formula	symmetry	system	functional	remark	result
ordered Ba1.5Sr0.5GeO3	P-3m1, no. 164	-2% (10-10) biaxial strain	PET-OMat-S (machine-learned potential)	-	energy relative to the unstrained cell 1.649 meV/atom; mean in-plane stress, positive in tension -1.399 GPa
RbCaSbCl6	P312	-	PET-OMat-S (machine-learned potential)	without LO-TO splitting	highest zone-center phonon frequency 244 cm⁻¹
C12H10Cl2HgN2O4	P-1, no. 2	pressure: 1 GPa	HSE06+D3(BJ)	-	calculated smallest direct gap 3.234 eV
Fe6C3N2	R-3m, no. 166	-	DFT (PBEsol)	-	density of states within about 0.4 eV of the Fermi level 0.799 states/eV per atom; shear modulus (Hill average) 75.96 GPa; Young's modulus (Hill average) 209.6 GPa; elastic constant C11 387.6 GPa; elastic constant C12 287.8 GPa; elastic constant C13 221.2 GPa